First-principles data

Compound, Space group, System, Method, Remark, Result, experimental value
tetragonal CuO, "P42/mmc, No. 131", "Pd at the Cu position (Pd_Cu), 12.5% Pd", PBEsol+DMFT, -, largest lasting moment of a d shell in the paramagnet 0.856 μB; largest instantaneous moment of a d shell 0.951 μB, -
triclinic Bi2Sb4Se4Te5, "P1, No. 1", "neutral Te monovacancy (V_Te) (site 2 of 5), 30-atom cell, from the pure elements", HSE06+D3(BJ), doubtful: it includes the strain energy of another functional's geometry, formation energy 2.15 eV, -
HfVO4, P21/c, -, PBEsol, without LO-TO splitting, highest zone-center phonon 750 cm⁻¹, -
tetragonal Cu4CaP2, "P42/mnm, No. 136", "(001) face, 9.4 Å film", PBEsol, -, surface energy 1.28 J/m², -
tetragonal Ga2Pt9Nb, "P4/mmm, No. 123", "Si at the Ga position (Si_Ga), 1 in 4", r2SCAN+SOC, doubtful: it includes the strain energy of another functional's geometry, substitution energy 0.35 eV, -
tetragonal Al5Cu4Ni, "P4/mmm, No. 123", "(101) face, 11.6 Å film", r2SCAN+rVV10, -, density of states within about 0.2 eV of the Fermi level 0.290 states/eV per atom, -
monoclinic CuRh3, "C2/m, No. 12", "neutral Cu monovacancy (V_Cu), 32-atom cell, Cu-rich", PBEsol, -, formation energy 1.72 eV, -
orthorhombic SnO2, "Pnma, No. 62", -, HSE06, -, calculated smallest direct gap 3.280 eV, "SnO2 (rutile, P42/mnm): band gap = 3.7 eV (0 K)"
cubic YPo, "Fm-3m, No. 225", "(10-10) face, 3.8 Å film", HSE06, -, work function 3.80 eV, -
rhombohedral Sc8C3NS3, "R-3m, No. 166", "neutral antisite C on the S sublattice (C_S), 30-atom cell", r2SCAN+D3(BJ), "doubtful: the average over energy may be far from the value at the Fermi level itself, and can even change the other way", density of states within about 0.4 eV of the Fermi level 0.238 states/eV per atom, -
perovskite InBiO3, "Pna21, No. 33", "(010) face, 5.6 Å film", r2SCAN, -, surface energy 0.66 J/m², -
tetragonal AgAuZr2, "P4mm, No. 99", "(110) face, 4.9 Å film", r2SCAN, -, density of states within about 0.2 eV of the Fermi level 1.059 states/eV per atom, -